| Crystal | Space group | Functional | Remark | Energy of mixing from NaNO2 and NaPO2 in the Imm2 structure [meV/atom] |
|---|---|---|---|---|
| Na3P2NO6 | Imm2, no. 44 | hybrid DFT (HSE06) | doubtful: it includes the strain energy of another functional's geometry | 1.778 |